{"compound": "aniline adsorbed on hydroxylated monoclinic HfO2(-111), with 2.3 terminal OH, 2.3 bridging OH and 2.3 H2O per nm²", "system": "coverage 0.76 per nm², intact", "method": "r2SCAN+rVV10", "shortest bond from adsorbate N to surface Hf [Å]": 2.46, "shortest hydrogen bond (N-H···O, from the adsorbate's H to the acceptor) [Å]": 2.15, "largest change in C-N bond length on adsorption [Å]": 0.033, "largest change in N-H bond length on adsorption [Å]": 0.012}
{"compound": "Hf/N-terminated HfN(100) with adsorbed N2H4", "method": "rev-vdW-DF2", "remark": "the program warned about an electronic state", "shortest bond from adsorbate N to surface Hf [Å]": 2.49, "N-H bond length within the adsorbate [Å]": 1.03, "N-N bond length within the adsorbate [Å]": 1.46}